First-principles data

- half-Heusler TiPtGe in F-43m: r2SCAN meta-GGA formation energy per atom -1.0 eV atom⁻¹
- intermetallic Ni$_5$Cu$_3$In$_4$ in P3m1, -2% uniaxial strain along [0001]: SevenNet-0 (machine-learned potential) cell volume per atom 14 Å^3/atom